Calculated properties

formula	symmetry	functional	formation energy [eV/atom]
Ta<sub>4</sub>CuC	P2<sub>1</sub>3, no. 198	r2SCAN	-0.2
Co<sub>2</sub>NbTe<sub>6</sub>	R3m, no. 160	r2SCAN+rVV10	-0.2